Calculated properties

Within Boltzmann equation in the hybrid HSE06, with Cr's mass set to 27, MnCr2O4 (space group Fd-3m) (temperature: 300, grain: 20, mass of: Cr, mass: 27.0) (remark: without scattering by spins) is found to have an average κ<sub>L</sub> at 300 K (HSE06 BTE, one element's mass modified) of 36.03 W m-1 K-1, a largest principal value of the HSE06 BTE lattice thermal conductivity tensor at 300 K after mass substitution on one element of 36.03 W m-1 K-1, a smallest principal value of the HSE06 BTE lattice thermal conductivity tensor at 300 K with the mass of one element artificially altered of 36.03 W m-1 K-1, a lattice thermal conductivity anisotropy ratio κ<sub>max</sub>/κ<sub>min</sub> at 300 K (BTE, HSE06, one element's mass changed) of 1.00, an isotopically pure κ<sub>lat</sub> at 300 K (orientational average, phonon BTE, HSE06, mass substitution on one element) of 36.25 W m-1 K-1 and a HSE06 phonon BTE thermal conductivity in the a direction at 300 K with a modified mass for one atomic species of 36.03 W m-1 K-1.
AlB<sub>2</sub>O<sub>6</sub>Sc (space group R-3, #148) (temperature: 300, grain: 20, mass of: Al, mass: 45.0) was studied in Boltzmann equation in the hybrid HSE06, with Al's mass set to 45, where its average κ<sub>L</sub> at 300 K (HSE06 BTE, one element's mass modified) equals 18.86 W m-1 K-1, its largest principal value of the HSE06 BTE lattice thermal conductivity tensor at 300 K after mass substitution on one element equals 20.17 W m-1 K-1, its smallest principal value of the HSE06 BTE lattice thermal conductivity tensor at 300 K with the mass of one element artificially altered equals 16.24 W m-1 K-1, its lattice thermal conductivity anisotropy ratio κ<sub>max</sub>/κ<sub>min</sub> at 300 K (BTE, HSE06, one element's mass changed) equals 1.24, its isotopically pure κ<sub>lat</sub> at 300 K (orientational average, phonon BTE, HSE06, mass substitution on one element) equals 19.00 W m-1 K-1 and its average phonon linewidth-to-frequency ratio at 300 K from the HSE06 Boltzmann transport equation with the mass of one element altered equals 0.91 %.